{"compound": "SiH3(NMe2) adsorbed on amorphous SiO2 with 4.1 OH per nm²", "system": "molecular adsorption, coverage 0.69 nm⁻²", "method": "r2SCAN+rVV10", "remark": "one small patch, and a learned potential made the glass; the surface is metastable, as it has a lower form", "surface distortion energy [eV]": 0.17, "deformation energy of the adsorbate [eV]": 0.06, "interaction energy between the distorted adsorbate and distorted surface [eV]": -1.05, "non-local van der Waals contribution to the adsorption energy [eV]": -0.25}
{"compound": "iPrOH adsorbed on hydroxylated wurtzite ZnO(10-10), with 3.0 terminal OH, 3.0 bridging OH and 3.0 H2O per nm²", "system": "molecular adsorption, coverage 0.75 nm⁻²", "method": "r2SCAN+rVV10", "surface distortion energy [eV]": 0.44, "deformation energy of the adsorbate [eV]": 0.06, "interaction energy between the distorted adsorbate and distorted surface [eV]": -1.36, "non-local van der Waals contribution to the adsorption energy [eV]": -0.28}